DFT results

At the GW (G0W0@PBEsol) level, the (100) face of AlB2PAs2 in Imm2 (7.0 Å film) shows a theoretical bandgap energy of 1.48 eV.

At the HSE06 level, CaO3 in Aea2 shows a theoretical bandgap energy of 4.77 eV.